When a nearest-neighbor N_O–Zr_Hf pair in baddeleyite-type HfO2 (defect charge -1, O site with CN = 4, host d(O–Hf) = 2.14–2.25 Å) is calculated with r2SCAN (remark: such values missed their lab check), the initial-state O 1s binding-energy shift from the perfect crystal (mean over 2 atoms 3.9 Å from the defect's centre) is -0.23 eV, the initial-state O 1s binding-energy shift from the perfect crystal (one atom 4.1 Å from the defect's centre) is -0.31 eV and the initial-state O 1s binding-energy shift from the perfect crystal (one atom 4.7 Å from the defect's centre) is -0.33 eV.

When a nearest-neighbor Al_Hf–Y_Zr pair in HfZrO4 [#7] (polar orthorhombic, layer-by-layer Hf/Zr ordering on (001), defect charge -2) is calculated with r2SCAN (remark: such values missed their lab check), the initial-state O 1s binding-energy shift from the perfect crystal (one atom 1.1 Å from the defect's centre) is -0.83 eV, the initial-state O 1s binding-energy shift from the perfect crystal (one atom 1.8 Å from the defect's centre) is -0.40 eV, the initial-state O 1s binding-energy shift from the perfect crystal (one atom 2.4 Å from the defect's centre) is -0.65 eV, the initial-state O 1s binding-energy shift from the perfect crystal (one atom 2.7 Å from the defect's centre) is -0.50 eV, the initial-state O 1s binding-energy shift from the perfect crystal (one atom 2.8 Å from the defect's centre) is -0.57 eV and the initial-state O 1s binding-energy shift from the perfect crystal (one atom 3.0 Å from the defect's centre) is -0.43 eV.